Simulation summary

With r2SCAN meta-GGA, we obtain for Ta5WCrC5 (010) (No. 8) a specific surface energy of 2.12 J/m2.

With r2SCAN meta-GGA, we obtain for the (10-12) surface of Si3TeO9 (P63/m) a specific surface energy of 1.31 J/m2.

Calculations on Cs3Ir6Ge5Si (001) (No. 44) with r2SCAN meta-GGA yield a specific surface energy of 0.33 J/m2.

With r2SCAN+rVV10, we obtain for RaCN2 (11-26) (No. 166) a specific surface energy of 0.57 J/m2.

With r2SCAN+U, we obtain for the (100) surface of Ni16CoSi7O32 (P-43m) a specific surface energy of 1.53 J/m2.

With r2SCAN meta-GGA, we obtain for SnSi2N4 (10-10) (No. 148) a specific surface energy of 2.24 J/m2.

Calculations on Mg6TiO8 (100) (No. 12) with r2SCAN meta-GGA yield a specific surface energy of 2.56 J/m2.

Calculations on Co2NiGe3 (201) (No. 65) with r2SCAN meta-GGA yield a specific surface energy of 1.45 J/m2.